Simulation summary

amorphous Al53Ge36Sr11 oxide / r2SCAN+rVV10 (remark: a learned potential made the glass) / harmonic heat capacity (500 K): 0.731 J/(g K) / harmonic heat capacity (600 K): 0.765 J/(g K)
amorphous W72Y15N13 / r2SCAN meta-GGA (remark: a learned potential made the glass; the alloy has partly unmixed; this method failed its lab check) / total thermal conductivity (600 K): 8.30 W/(m K)
amorphous Fe$_{0.78}$B$_{0.1}$P$_{0.12}$ / r2SCAN meta-GGA (remark: a learned potential made the glass) / density: 7.16 g/cm³
amorphous B-Si-H (28 at.% Si and 17 at.% H, balance B, 1.849 g/cm3) / r2SCAN+rVV10 (remark: a learned potential made the glass) / harmonic heat capacity (500 K): 1.33 J/(g K) / harmonic heat capacity (600 K): 1.43 J/(g K)
amorphous Ga$_{0.78}$Al$_{0.15}$In$_{0.07}$O$_{1.5}$ / r2SCAN meta-GGA (remark: a learned potential made the glass) / static dielectric constant: 10.901
amorphous aluminum magnesium yttrium oxynitride (Mg/(Al+Mg+Y) = 0.29, Y/(Al+Mg+Y) = 0.2, N/(N+O) = 0.11) / r2SCAN+rVV10 (remark: a learned potential made the glass) / electronic dielectric constant: 3.23 / static dielectric constant: 11.9
amorphous Al$_{0.61}$La$_{0.25}$Zr$_{0.14}$O$_{1.57}$ / r2SCAN+rVV10 (remark: a learned potential made the glass; this method failed its lab check; its conductivities tend to be low) / Allen-Feldman thermal conductivity (100 K): 0.409 W/(m K) / Allen-Feldman thermal conductivity (150 K): 0.600 W/(m K) / Allen-Feldman thermal conductivity (200 K): 0.744 W/(m K) / Allen-Feldman thermal conductivity (250 K): 0.849 W/(m K) / Allen-Feldman thermal conductivity (400 K): 1.02 W/(m K) / Allen-Feldman thermal conductivity (500 K): 1.08 W/(m K)
amorphous C-H-Si (40 at.% H and 7 at.% Si, balance C, 1.831 g/cm3) / r2SCAN+rVV10 (remark: a learned potential made the glass) / Young's modulus: 98.768 GPa / mean coordination: 3.444 / mean bond length: 1.598 Å / formation energy: 0.154 eV/atom / pressure: 2.899 GPa